Computed values

Within HSE06, Fe on Ti's site in rutile TiO2 (space group P42/mnm) (charge 0, spin 2, about D2h symmetry) is found to have a net spin on all the Fe atoms of 3.60 electrons, a net spin on all the O atoms of 0.31 electrons and a net spin on all the Ti atoms of 0.09 electrons.